compound, case, functional, Si antisite to nearest Ni separation [Å], nearest-neighbour Si-Si distance of the antisite atom [Å], Bader charge on the Si antisite atom [e], atomic volume of the Si antisite from Voronoi tessellation [Å³]
Si on the Ni site at the (101) twin boundary in MnP-type NiSi, "antisite at the lowest-energy site, one per 1.01 nm²", DFT (r2SCAN), 2.28, 2.52, 0.20, 13.6